{"formula": "L12 MgPt3", "xc": "HSE06 hybrid DFT", "density of states within about 0.4 eV of the Fermi energy [states/eV per atom]": 0.627}
{"formula": "Mn2Zn5Ga", "sg": "Pbam, no. 55", "case": "point defect Hg_{Ga}, 1 in every 4 substituted", "xc": "HSE06 hybrid DFT", "density of states within about 0.4 eV of the Fermi energy [states/eV per atom]": 0.308, "spin polarization near the Fermi level [%]": -35.49, "total spin magnetic moment of the cell [μ_B]": 27.33, "maximum spin magnetic moment on a single atom [μ_B]": 3.900}
{"formula": "A15 Nb3Sn", "case": "point defect Ca_{Nb}, 1 in every 24 substituted", "xc": "r2SCAN meta-GGA", "density of states within about 0.4 eV of the Fermi energy [states/eV per atom]": 0.984}
{"formula": "SrCaMg2Co2Ga4", "sg": "P4/mmm", "xc": "r2SCAN meta-GGA", "density of states within about 0.4 eV of the Fermi energy [states/eV per atom]": 0.305, "spin polarization near the Fermi level [%]": 36.02, "maximum spin magnetic moment on a single atom [μ_B]": 0.916}
{"formula": "BaZn3Ga4", "sg": "P4/mmm, no. 123", "case": "point defect Ge_{Ga}, 1 in every 16 substituted", "xc": "HSE06 hybrid DFT", "density of states within about 0.4 eV of the Fermi energy [states/eV per atom]": 0.302}
{"formula": "L21 MnIr2Ga", "case": "point defect Cu_{Mn}, 1 in every 8 substituted", "xc": "BEEF-vdW", "density of states within about 0.4 eV of the Fermi energy [states/eV per atom]": 0.592, "spin polarization near the Fermi level [%]": 65.17, "total spin magnetic moment of the cell [μ_B]": 28.3, "maximum spin magnetic moment on a single atom [μ_B]": 3.449}
{"formula": "MgRu2B2", "sg": "P4/mbm, no. 127", "xc": "HSE06 hybrid DFT", "density of states within about 0.4 eV of the Fermi energy [states/eV per atom]": 0.220}
{"formula": "Si7C", "sg": "Cm, no. 8", "xc": "r2SCAN meta-GGA", "density of states within about 0.4 eV of the Fermi energy [states/eV per atom]": 0.066}
{"formula": "gamma′-Ni3Al", "sg": "Pm-3m, no. 221", "case": "point defect Nb_{Ni}, 1 in every 24 substituted", "xc": "HSE06 hybrid DFT", "density of states within about 0.4 eV of the Fermi energy [states/eV per atom]": 0.306, "spin polarization near the Fermi level [%]": 1.89, "total spin magnetic moment of the cell [μ_B]": 8.307, "maximum spin magnetic moment on a single atom [μ_B]": 0.743}
{"formula": "CdO", "sg": "Fm-3m, no. 225", "case": "point defect Sc_{Cd}, 1 in every 16 substituted", "xc": "r2SCAN meta-GGA", "density of states within about 0.4 eV of the Fermi energy [states/eV per atom]": 0.040}
{"formula": "Sr3Ga2Al2", "sg": "C2/m, no. 12", "xc": "DFT (PBEsol)", "density of states within about 0.4 eV of the Fermi energy [states/eV per atom]": 0.643}
{"formula": "HfMnPd6", "sg": "P6_3/mmc, no. 194", "case": "point defect Cr_{Mn}, x_Cr = 25%", "xc": "WC", "density of states within about 0.4 eV of the Fermi energy [states/eV per atom]": 0.688, "spin polarization near the Fermi level [%]": 18.69, "total spin magnetic moment of the cell [μ_B]": 14.31, "maximum spin magnetic moment on a single atom [μ_B]": 3.803}
{"formula": "Sc2Ir6B", "sg": "Fm-3m, no. 225", "case": "point defect Nb_{Sc}, 1 in every 8 substituted", "xc": "DFT (PBEsol)", "density of states within about 0.4 eV of the Fermi energy [states/eV per atom]": 0.409}
{"formula": "CoSe", "sg": "P-3m1", "case": "neutral Se vacancy, 36-atom cell", "xc": "r2SCAN+rVV10", "remark": "doubtful: the cells may be in different spin or electronic states, so their differences needn't come from the stated change", "density of states within about 0.4 eV of the Fermi energy [states/eV per atom]": 0.704, "total spin magnetic moment of the cell [μ_B]": 36.16}
{"formula": "Sn3ReSe8", "sg": "Cm, no. 8", "xc": "r2SCAN+rVV10", "density of states within about 0.4 eV of the Fermi energy [states/eV per atom]": 0.309}
{"formula": "BaW4O12", "sg": "Im-3m, no. 229", "case": "point defect Ti_{W}, 1 in every 8 substituted", "xc": "r2SCAN meta-GGA", "density of states within about 0.4 eV of the Fermi energy [states/eV per atom]": 0.120}
{"formula": "Ag2CuInS4", "sg": "I-4, no. 82", "case": "point defect Li_{i}×, supercell of 32 atoms", "xc": "r2SCAN meta-GGA", "density of states within about 0.4 eV of the Fermi energy [states/eV per atom]": 0.590}
{"formula": "CaAu4Al8Si", "sg": "P4mm", "case": "Ag substituting for Au (site 4 of 4), 1 in 8", "xc": "HSE06 hybrid DFT", "remark": "doubtful", "density of states within about 0.4 eV of the Fermi energy [states/eV per atom]": 0.227}
{"formula": "Zr10AlSnSb4", "sg": "C2", "case": "neutral Zr-on-Sb antisite, 32-atom cell", "xc": "DFT (PBEsol)", "density of states within about 0.4 eV of the Fermi energy [states/eV per atom]": 0.802}
{"formula": "V2MoAl", "sg": "P4_2/mmc, no. 131", "case": "point defect Re_{Mo}, 1 in every 8 substituted", "xc": "HSE06 hybrid DFT", "density of states within about 0.4 eV of the Fermi energy [states/eV per atom]": 0.695}
{"formula": "MgLaSi2", "sg": "I4_1/amd, no. 141", "case": "point defect Hf_{La}, 1 in every 8 substituted", "xc": "optB88-vdW", "density of states within about 0.4 eV of the Fermi energy [states/eV per atom]": 0.265}
{"formula": "Heusler HfPd2Sn", "xc": "HISS", "density of states within about 0.4 eV of the Fermi energy [states/eV per atom]": 0.266}
{"formula": "Zr5Ga2C3", "sg": "C2/m, no. 12", "xc": "DFT (PBEsol)", "remark": "doubtful: it relaxed to a cell whose proportions differ from the given one's by over 8%", "density of states within about 0.4 eV of the Fermi energy [states/eV per atom]": 0.345}
{"formula": "Co4Cu", "sg": "P-6m2", "xc": "AM05", "density of states within about 0.4 eV of the Fermi energy [states/eV per atom]": 0.960, "spin polarization near the Fermi level [%]": -50.29, "maximum spin magnetic moment on a single atom [μ_B]": 1.545}